Computed values

| Compound | Functional | Interatomic distance from vanadium to the oxygen atom of the leaving ligand in the reactant [Å] | Wiberg-Mayer bond order to the leaving group (total) | Relaxed bond stiffness (inverse compliance) of the bond being cleaved [N/m] | net Bader charge on the leaving group in the reactant [e] | Electronic dissociation energy with fragments kept at their geometries in the reactant [kJ/mol] |
|---|---|---|---|---|---|---|
| the gas-phase reaction V(NtBu)(OtBu)3 → V(NtBu)(OtBu)2 + OtBu | PBE0-D3(BJ) | 1.762 | 0.92 | 373 | -0.53 | 390 |
| gas-phase reaction VCl3(OiPr) → VCl3 + OiPr | PBE0-D3(BJ) | 1.705 | 1.19 | 458 | -0.37 | 364 |